r²SCAN and r²SCAN+rVV10 gives MgGaAlTeSe3 (P1) a highest polar longitudinal frequency of 381 cm-1.
r²SCAN gives Ba3Lu2O6 (I4/mmm, No. 139) a highest polar longitudinal frequency of 648 cm-1.
r²SCAN gives SrBi2B4O10 (P-1, No. 2) a highest polar longitudinal frequency of 1484 cm-1.
r²SCAN and r²SCAN+rVV10 gives C24H20BCs (cesium tetraphenylborate) (I-42m, No. 121) a highest polar longitudinal frequency of 3163 cm-1.
r²SCAN predicts that SrAlSiH (P3m1, No. 156) has a highest polar longitudinal frequency of 1356 cm-1.
r²SCAN predicts that ThCN (C2/m, No. 12) has a highest polar longitudinal frequency of 613 cm-1.
r²SCAN and r²SCAN+rVV10 predicts that Sr2GeS4 (Ama2, No. 40) has a highest polar longitudinal frequency of 410 cm-1.
r²SCAN and r²SCAN+rVV10 predicts that ordered Hg0.25Cd0.75Se (P-43m, No. 215) has a highest polar longitudinal frequency of 199 cm-1.
r²SCAN predicts that high-pressure δ-vanadium pentoxide has a highest polar longitudinal frequency of 1008 cm-1.
r²SCAN predicts that La2Ag2O2TeS (P4mm, No. 99) has a highest polar longitudinal frequency of 518 cm-1.
r²SCAN gives Na2CS3 (sodium trithiocarbonate) (C2/c, No. 15) a highest polar longitudinal frequency of 936 cm-1.
r²SCAN+U and HSE06 predicts that perovskite Mn2CrSbO6 has a highest polar longitudinal frequency of 757 cm-1.
r²SCAN predicts that monazite-type calcium selenate (P2_1/c, No. 14) has a highest polar longitudinal frequency of 953 cm-1.
r²SCAN predicts that Sr10(PO4)6S (P-3) has a highest polar longitudinal frequency of 1112 cm-1.
r²SCAN gives Ga5P3Se3 (Pmm2, No. 25) a highest polar longitudinal frequency of 393 cm-1.
r²SCAN and r²SCAN+rVV10 predicts that K2SeBr6 (P4/mnc) (remark: has imaginary modes) has a highest polar longitudinal frequency of 252 cm-1.
r²SCAN predicts that Ca3Al2P4 (C2/c) has a highest polar longitudinal frequency of 456 cm-1.
r²SCAN gives Ag2GaBS4 (I-4, No. 82) a highest polar longitudinal frequency of 629 cm-1.
r²SCAN gives Y2SiO4Se (Pbcm, No. 57) a highest polar longitudinal frequency of 999 cm-1.
r²SCAN predicts that ordered Mg0.75Zn0.25O (Cm, No. 8) has a highest polar longitudinal frequency of 702 cm-1.
Experimentally, CuI (zinc blende, F-43m) has a zone-centre LO phonon of 147 cm⁻¹ (190 K, Raman). r²SCAN and r²SCAN+rVV10 gives wurtzite CuI (P63mc) a highest polar longitudinal frequency of 156 cm-1.
r²SCAN+rVV10 and HSE06 predicts that RbVSe2 (Fddd, No. 70) has a highest polar longitudinal frequency of 345 cm-1.
r²SCAN predicts that LiLa(CN2)2 (P2_1/m, No. 11) has a highest polar longitudinal frequency of 2201 cm-1.
r²SCAN predicts that Ba2Sn3O8 (C2/m, No. 12) has a highest polar longitudinal frequency of 634 cm-1.
r²SCAN predicts that CaZnSi3O8 (P-1, No. 2) has a highest polar longitudinal frequency of 1216 cm-1.
r²SCAN and r²SCAN+rVV10 gives K2S2 (potassium disulfide) (P-62m, No. 189) a highest polar longitudinal frequency of 229 cm-1.
r²SCAN gives SmMg2H7 (P41212) a highest polar longitudinal frequency of 1372 cm-1.
r²SCAN gives Ca(N3)2 (calcium azide) (Fddd, No. 70) a highest polar longitudinal frequency of 2258 cm-1.
r²SCAN+U and HSE06 predicts that Ta2VO6 (C2/m) has a highest polar longitudinal frequency of 875 cm-1.
r²SCAN gives Zr(SeO3)2 (zirconium selenite) (P2_1/c, No. 14) a highest polar longitudinal frequency of 914 cm-1.
r²SCAN predicts that BaNb2Xe5F22 (Fmmm) has a highest polar longitudinal frequency of 670 cm-1.
r²SCAN+U and HSE06 gives Mg3Co2O7 (Cmc2_1, No. 36) a highest polar longitudinal frequency of 725 cm-1.